Computed values

Q: What does AM05 give for Mn3Zn2Al (space group P4/mmm)?
A: The net magnetic moment μ is 1.39 μ_B/atom.

Q: What does GGA-PBE give for the (0001) face of dhcp Co (t_film = 4.0 Å)?
A: The net magnetic moment μ is 1.68 μ_B/atom.

Task: estimate the LDA result for the (110) face of B2 CoFe (space group Pm-3m) (t_film = 12.1 Å).
Answer: net magnetic moment μ 2.21 μ_B/atom

Q: What does GGA-PBE give for the (110) surface of VMnN (space group I41md) (4.2 Å film) (remark: doubtful)?
A: The net magnetic moment μ is 0.53 μ_B/atom.